First-principles data

dimerized Ge(100)-(2×1) with one terminal Ge-F bond per dimer atom, etch step (*Ge)2(*GeF)GeF + H2O(g) → (*Ge)2GeF(OH) + *GeHF (H2O breaking the Ge-Ge dimer bond), 1.28 nm² cell by HSE06-D3(BJ)//r2SCAN+rVV10 with a ωB97M-V cluster correction (remark: r2SCAN+rVV10 missed its lab check on barriers) → activation barrier relative to the adsorbed reactants 0.98 eV, transition-state energy minus the sum of the isolated reactant energies 0.29 eV, reverse barrier 1.07 eV
hydroxylated (101) face of α-cristobalite (SiO2) bearing 4.9 Q³ silanols per nm², etch step (*NH)SiF(CH3)2 + HF(g) + NH3(g) → *NH2 + NH3(g) + SiF2(CH3)2(g) (HF breaking the last Si-N back bond, with NH3 as the proton's relay), 1.63 nm² cell by r2SCAN+rVV10 (remark: this method missed its lab check on barriers; a higher saddle may lie on the way; a proton is already shared or passed in the adsorbed state) → activation barrier relative to the adsorbed reactants 0.63 eV, ΔE_overall (maximum of later-state minus earlier-state energy, incl. desorption) 1.08 eV
Si(111), with one H on each top Si atom, etch step Br2(g) → Br (on a further H) + Br (on a further Si), with the surface's Si-Si and Si-H parted, which frees HBr, with the surface's Si-H formed (the first reaction of Br2 near the Si-Si back bond of (*Si)2SiBr2; once the site has reacted with 1 HBr), 1.15 nm² cell by r2SCAN+rVV10 (remark: this method missed its lab check on barriers; another bond may react more easily) → activation barrier relative to the adsorbed state 0.78 eV, relative energy of the transition state, with the separated reactants as zero 0.37 eV, reverse barrier 0.45 eV, maximum energy climb along the reaction path, from any state to a later one 0.78 eV